Simulation summary

Compound  Symmetry  Case  Theory  Result  experimental value
Cu2Te  P63/mmc  -  r2SCAN meta-GGA  lowest zone-center optical phonon frequency (negative if imaginary) -32.11 cm⁻¹  -
β-gallium oxide  -  -  r2SCAN meta-GGA  lowest zone-center optical phonon frequency (negative if imaginary) 111.3 cm⁻¹; orientationally averaged electronic relative permittivity ε$_{r}$,∞ 3.773; static refractive index n(0) averaged over directions 1.942  electronic permittivity 3.6 (β), refractive index 1.93
Ta$_{5}$Cr  C2/m  ε_[001] = +2%, uniaxial  DFT (PBEsol)  lowest zone-center optical phonon frequency (negative if imaginary) 100.4 cm⁻¹  -
RbLiTeF$_{6}$  P312  -  PBEsol+D3  lowest zone-center optical phonon frequency (negative if imaginary) -60.69 cm⁻¹  -
BaBi2Te4  R-3m  -  DFT-LDA  lowest zone-center optical phonon frequency (negative if imaginary) 30.84 cm⁻¹  -
Na$_{2}$S (sodium sulfide)  P4$_{2}$/mnm  -  DFT (PBEsol)  lowest zone-center optical phonon frequency (negative if imaginary) -45.40 cm⁻¹  -
Sc$_{2}$LiGa$_{3}$  P3m1  -  PET-MAD-S 1.6 (machine-learned potential)  lowest zone-center optical phonon frequency (negative if imaginary) 125.4 cm⁻¹  -
ScSbSeTe$_{2}$  C2/m  -  PET-MAD-S 1.6+D3(BJ) (machine-learned potential)  lowest zone-center optical phonon frequency (negative if imaginary) 38.61 cm⁻¹  -
SrMgPd$_{2}$Zn$_{2}$  P-3m1  -  HSE06 hybrid DFT  lowest zone-center optical phonon frequency (negative if imaginary) 52.87 cm⁻¹  -
LaCu$_{2}$Si  R-3m  -  HISS  lowest zone-center optical phonon frequency (negative if imaginary) 113.3 cm⁻¹  -
Cs$_{2}$CaCd$_{2}$S$_{4}$  C2/m  -  PET-MAD-S 1.6 (machine-learned potential)  lowest zone-center optical phonon frequency (negative if imaginary) 40.03 cm⁻¹  -
RbNaMgO$_{2}$  C2/c  -  MACE-MPA-0 (machine-learned potential)  lowest zone-center optical phonon frequency (negative if imaginary) 63.82 cm⁻¹  -
V2TiSiC4  P3m1  -  PET-OMAD-S (machine-learned potential)  lowest zone-center optical phonon frequency (negative if imaginary) 107.6 cm⁻¹  -
3R-tantalum disulfide  R3m  under biaxial strain of +2% in the (0001) plane, other dimensions fixed  r2SCAN+D3(BJ)  lowest zone-center optical phonon frequency (negative if imaginary) 221.2 cm⁻¹  -
anti-NiAs-type niobium nitride  -  under biaxial strain of +1% in the (11-20) plane, other dimensions fixed  r2SCAN meta-GGA  lowest zone-center optical phonon frequency (negative if imaginary) 165.5 cm⁻¹  -
NbMo$_{3}$S$_{2}$Se$_{6}$  P3m1  -  rVV10  lowest zone-center optical phonon frequency (negative if imaginary) 15.27 cm⁻¹  -